Computed values

We ran HSE06 on r2SCAN geometries on a Ga atom (bonded to 4 O; 2.58 Å from the defect) at interstitial H (charge +1; as a hydroxyl; nearest metals Ga at 2.4 Å, Zn at 2.6 Å, Ga at 2.6 Å, In at 2.7 Å and In at 2.7 Å) in a-InGaZnO4 (cooling rate 270 K/ps) (remark: such values missed their lab check; a learned potential made the glass) and found that its ⁷¹Ga NMR quadrupolar coupling parameter C_Q is 20.0 MHz.